## Sc2Ni2In in P4/mbm, neutral Ni vacancy, 30-atom cell
DFT-PBEsol results
average outward displacement of the defect's nearest neighbors: -0.004 Å
largest host-atom relaxation distance: 0.087 Å

## layered LiCoO2 in R-3m, neutral Li vacancy, 28-atom cell
DFT-PBE results
average outward displacement of the defect's nearest neighbors: 0.051 Å
largest host-atom relaxation distance: 0.089 Å

## ordered Si0.5Ge0.25Sn0.25 in P-6m2, hexagonal, neutral Si vacancy (next to 4 Si), 32-atom cell
DFT-PBEsol results
average outward displacement of the defect's nearest neighbors: -0.200 Å
largest host-atom relaxation distance: 0.589 Å

## graphite (C) in P63/mmc, hexagonal, neutral C vacancy (site 1 of 2), under +3% of biaxial strain in the (0001) plane, 48-atom cell
rVV10 results
remark: doubtful: the cell's symmetry or starting geometry may have kept it from a lower structure
average outward displacement of the defect's nearest neighbors: 0.125 Å
largest host-atom relaxation distance: 0.125 Å

## Co2CaAs2 in I4/mmm, tetragonal, neutral Ca vacancy, 25-atom cell
DFT-PBE results
average outward displacement of the defect's nearest neighbors: 0.005 Å
largest host-atom relaxation distance: 0.047 Å

## B1 ZrN, neutral N vacancy, 54-atom cell
DFT-r2SCAN results
average outward displacement of the defect's nearest neighbors: 0.028 Å
largest host-atom relaxation distance: 0.037 Å

## Cd3S2Se in P3m1, trigonal, neutral Se vacancy, 24-atom cell
DFT-PBE results
average outward displacement of the defect's nearest neighbors: -0.248 Å
largest host-atom relaxation distance: 0.495 Å

## PtV6Si in Pm-3, cubic, neutral antisite vanadium on the Si sublattice, 32-atom cell
DFT-PBE results
average outward displacement of the defect's nearest neighbors: 0.016 Å
largest host-atom relaxation distance: 0.021 Å

## AlY2Si2 in C2/m, monoclinic, neutral antisite Y on the Al sublattice, under +1.5% of biaxial strain in the (001) plane, 35-atom cell
DFT-PBEsol results
average outward displacement of the defect's nearest neighbors: 0.099 Å
largest host-atom relaxation distance: 0.103 Å

## alpha-Sr3P2O8 in R-3m, neutral P vacancy, 52-atom cell
DFT-r2SCAN results
average outward displacement of the defect's nearest neighbors: -0.329 Å
largest host-atom relaxation distance: 1.734 Å

## MgGeN2 in P3m1, neutral Ge-on-Mg antisite, 36-atom cell
DFT-PBEsol results
average outward displacement of the defect's nearest neighbors: -0.136 Å
largest host-atom relaxation distance: 0.170 Å

## NbTaN in P3m1, trigonal, neutral Ta vacancy, 27-atom cell
DFT-PBEsol results
average outward displacement of the defect's nearest neighbors: 0.058 Å
largest host-atom relaxation distance: 0.075 Å

## PtZrSSe3 in P3m1, trigonal, neutral Zr vacancy, 24-atom cell
rev-vdW-DF2 results
average outward displacement of the defect's nearest neighbors: -0.028 Å
largest host-atom relaxation distance: 0.076 Å

## rock-salt ScN in Fm-3m, cubic, neutral Sc vacancy, 32-atom cell
DFT-PBE results
average outward displacement of the defect's nearest neighbors: 0.128 Å
largest host-atom relaxation distance: 0.128 Å

## ordered Sn0.5Si0.125Ge0.375 in Pm, monoclinic, neutral Sn vacancy (site 1 of 4), 32-atom cell
DFT-PBEsol results
average outward displacement of the defect's nearest neighbors: -0.508 Å
largest host-atom relaxation distance: 0.576 Å

## InN, neutral In vacancy, 36-atom cell
DFT-PBEsol results
average outward displacement of the defect's nearest neighbors: 0.223 Å
largest host-atom relaxation distance: 0.296 Å

## Cs2SbCl6 in I41/amd, tetragonal, neutral Cl vacancy (site 3 of 4), 36-atom cell
DFT-PBEsol results
average outward displacement of the defect's nearest neighbors: -0.189 Å
largest host-atom relaxation distance: 0.315 Å

## InAs, neutral In vacancy, 32-atom cell
DFT-PBE results
average outward displacement of the defect's nearest neighbors: -0.353 Å
largest host-atom relaxation distance: 0.353 Å

## tetragonal LaC2 in I4/mmm, neutral La vacancy, 24-atom cell
DFT-r2SCAN results
average outward displacement of the defect's nearest neighbors: 0.080 Å
largest host-atom relaxation distance: 0.097 Å

## zinc-blende AlP in F-43m, cubic, neutral Al vacancy, 54-atom cell
DFT-PBEsol results
average outward displacement of the defect's nearest neighbors: -0.062 Å
largest host-atom relaxation distance: 0.062 Å

## NdB6 in Pm-3m, neutral B vacancy, 28-atom cell
DFT-PBEsol results
average outward displacement of the defect's nearest neighbors: -0.026 Å
largest host-atom relaxation distance: 0.065 Å

## Pt4ScCa in F-43m, cubic, neutral antisite Sc on the Pt sublattice, 24-atom cell
DFT-PBEsol results
average outward displacement of the defect's nearest neighbors: -0.059 Å
largest host-atom relaxation distance: 0.168 Å

## ordered Sn0.5Si0.5O2 in C2221, orthorhombic, neutral Si vacancy, 24-atom cell
DFT-r2SCAN results
average outward displacement of the defect's nearest neighbors: -0.293 Å
largest host-atom relaxation distance: 0.953 Å

## Ni3CoSi8 in Pm-3m, cubic, neutral Si vacancy, 24-atom cell
DFT-PBE results
average outward displacement of the defect's nearest neighbors: 0.034 Å
largest host-atom relaxation distance: 0.089 Å

## hP12-WB2 in P63/mmc, hexagonal, neutral W vacancy, 48-atom cell
DFT-r2SCAN results
average outward displacement of the defect's nearest neighbors: -0.050 Å
largest host-atom relaxation distance: 0.102 Å

## In2Ga3AlAs6 in Cm, neutral Ga-on-In antisite (site 1 of 2), 36-atom cell
DFT-PBEsol results
average outward displacement of the defect's nearest neighbors: -0.135 Å
largest host-atom relaxation distance: 0.146 Å

## gamma-AlLiO2, neutral Li vacancy, 32-atom cell
DFT-PBEsol results
average outward displacement of the defect's nearest neighbors: 0.130 Å
largest host-atom relaxation distance: 0.151 Å

## MgLuIn3Ga3 in P-4m2, neutral Mg vacancy, 32-atom cell
DFT-PBEsol results
average outward displacement of the defect's nearest neighbors: -0.080 Å
largest host-atom relaxation distance: 0.219 Å

## NbTaHfN3 in P21/m, monoclinic, neutral Nb vacancy, 24-atom cell
DFT-PBEsol results
average outward displacement of the defect's nearest neighbors: 0.002 Å
largest host-atom relaxation distance: 0.214 Å

## Zr2Hf2CN3 in P-6m2, hexagonal, neutral N vacancy (next to 6 Hf), 32-atom cell
DFT-PBEsol results
average outward displacement of the defect's nearest neighbors: 0.042 Å
largest host-atom relaxation distance: 0.043 Å

## ordered LiCl0.8Br0.2 in Immm, orthorhombic, neutral Li vacancy (site 3 of 3), 30-atom cell
DFT-PBEsol results
average outward displacement of the defect's nearest neighbors: 0.030 Å
largest host-atom relaxation distance: 0.114 Å

## HfCeO4 in C2/c, monoclinic, neutral antisite Ce on the Hf sublattice, 24-atom cell
DFT-PBEsol results
average outward displacement of the defect's nearest neighbors: 0.127 Å
largest host-atom relaxation distance: 0.259 Å